Calculated properties

Crystal, Space group, Functional, Remark, Highest Γ-point phonon frequency [cm^-1]
Mg3ZnSe4, R-3m, PET-MAD-S 1.6 (machine-learned potential), without LO-TO splitting, 336
Ge2SSe, P2_1/m, rVV10, without LO-TO splitting, 289
Ga2CO, P3m1, MACE-MPA-0 (machine-learned potential), without LO-TO splitting, 572
Li-Ca-Mg compound LiCaMg2, P4/mmm, PET-MAD-S 1.6 (machine-learned potential), without LO-TO splitting, 307
hafnium zirconium nitride (HfZrN2), P-6m2, PET-OMat-S (machine-learned potential), without LO-TO splitting, 625
Ge2NPO, Cc, MACE-MPA-0 (machine-learned potential), without LO-TO splitting, 618
scandium zinc aluminum oxide (ScZnAlO4), R3m, DFT (LDA), without LO-TO splitting, 716
gallium aluminum arsenide (Ga2AlAs3), Cmc2_1, DFT-PBEsol, without LO-TO splitting, 356
ZrPtGe2, Pmn21, PET-OMAD-S (machine-learned potential), without LO-TO splitting, 238
Ti-Pd-Ag compound TiPd2Ag, Pmmn, EAM (force field), without LO-TO splitting, 232
Li-Ag compound LiAg2, P2/m, MACE-MPA-0 (machine-learned potential), without LO-TO splitting, 321
Ru-Pt-Ni compound Ru2PtNi, P4mm, DFT-PBE, without LO-TO splitting, 237
Ru2Cu3Al5, C2/m, DFT-PBEsol, without LO-TO splitting, 373
Si3C2Ge, I-4m2, DFT-PBEsol, without LO-TO splitting, 739
BaHfCCl, R3m, PET-OMat-S (machine-learned potential), without LO-TO splitting, 501
InAlPSb, P3m1, DFT-PBEsol, without LO-TO splitting, 334